Q: What does ωB97X-D3(BJ) give for the gas-phase addition MoOCl3 + HI → Mo(OH)Cl3I?
A: The Mo Hirshfeld charge (product) is 0.67 e.